First-principles data

compound  symmetry  functional  remark  computed bandgap [eV]  lab value
monoclinic ordered Hf0.5Ti0.5Mn2Rh3  C2/m, #12  PBE  -  0.00  -
orthorhombic Hg4SF2  Pnn2, #34  HSE06  -  2.02  -
triclinic Pd5Cl14  P-1, #2  HSE06  -  1.57  -
spinel MgLu2S4  -  PBE  -  1.88  -
cubic PtRb2  Fm-3m, #225  HSE06  -  2.36  -
monoclinic Na3RbGeO3  P2_1, #4  HSE06  -  2.51  -
monoclinic SmCl2F  C2/c, #15  r²SCAN  4f levels left out  5.36  -
monoclinic Si2AsPH2  Pm, #6  r²SCAN  -  2.45  -
monoclinic ordered Ga0.5Al0.5BO3  C2, #5  HSE06  -  7.02  -
tetragonal CsAgF4 (cesium tetrafluoroargentate(III))  I4/mcm, #140  r2SCANh  -  3.59  -
rhombohedral LiAsF6 (lithium hexafluoroarsenate)  R-3, #148  r²SCAN  -  6.73  -
hexagonal Hf2BaRaO6  P6_3/mmc, #194  HSE06  -  4.81  -
Be5Ga4B6S20  I-4  HSEsol  -  3.07  -
hexagonal Mn2Rb3Br7  P6_3, #173  r²SCAN  -  3.09  -
rhombohedral CoNiO3  R3, #146  HSE06  -  1.25  -
trigonal WV2O6  P-31m, #162  r2SCAN+rVV10  -  0.00  -
monoclinic RhAlLi2S4  P2_1/m, #11  HSE06  -  1.14  -
monoclinic NiSrLiF6  C2/c, #15  r²SCAN  -  0.76  -
KFeS2  C2/c  HSE06  -  2.54  band gap = 0.35 eV
AlSiCN  Pmc21  HSE06  -  3.88  -
4H-zinc sulfide  -  r2SCANh  -  3.41  band gap = 3.85 eV (4H)
Y4PtGa12  Im-3m  PBE  -  0.00  -
orthorhombic TiLi3Cl6  Pmma, #51  r²SCAN  -  1.07  -
rock-salt CdS  Fm-3m  r2SCAN+rVV10  -  0.73  CdS (P63mc): band gap = 2.4 eV (bulk)
cubic Li4SiO4 (lithium orthosilicate)  P-43m, #215  r²SCAN  -  6.34  -
Ag2PS3  C2/m  r2SCANh  -  2.06  -
tetragonal K2TeO4 (potassium tellurate)  I4/mmm, #139  HSE06  -  3.10  -
monoclinic ordered As2Te0.5Se2.5  Cm, #8  HSE06  -  1.79  As2Te0.5Se2.5 (alloy, amorphous): optical gap = 1.13 eV (298 K, photon energy where absorption coefficient is about 8 cm-1, optical transmission)
IrTeCl  C2/m  HSE06  -  1.75  -
orthorhombic LuSI  Pmmn, #59  r2SCANh  -  3.63  -
LiBS2O8  C2  GW (G0W0 from r2SCAN)  -  10.68  -
hexagonal RuLiP3  P6_3/mmc, #194  HSE06  -  0.60  -